DFT results

When ReFe15Pt40 (space group P1) is calculated with r²SCAN, the formation energy from the elements is -0.22 eV per atom.
We ran r²SCAN on the (10-12) surface of ThFe3Al2 (space group P6/mmm) and found that its γ_surf is 1.77 J/m^2.
When Fe4CoAl2 (space group R-3m) is calculated with r²SCAN, the bulk modulus K is 156 GPa.
When In31SnN32 (space group Pm-3m) is calculated with r²SCAN, the magnetic moment is 0.00 μB per atom.